melt-quenched amorphous InGaZnO4 (quench rate 270 K/ps), O atom (bonded to 1 In and 3 Zn; 2.82 Å from the defect) at interstitial H (charge -1; as H on metal; nearest metals Zn at 1.7 Å, In at 1.9 Å, Ga at 2.9 Å, In at 3.1 Å and Ga at 3.5 Å) by LAK on r²SCAN geometries (remark: such values missed their lab check; a learned potential made the glass; usually not the lowest form at this charge; includes a lasting rearrangement of the glass) → ¹⁷O quadrupolar coupling constant C_Q -1.31 MHz